DFT-PBEsol predicts that La2FeScSe6 (Fm-3m) (at 3 GPa) has an electronic DOS in a window of about ±0.2 eV centered on the Fermi energy of 0.565 states/eV per atom, an electron spin polarization in an energy window around E_F of -81.16 % and a largest atomic spin magnetic moment of 0.855 Bohr magnetons.
DFT-PBEsol gives Cr₆GaP (Pm3̄) (remark: without LO-TO splitting) a highest optical phonon frequency at Γ of 365 cm⁻¹.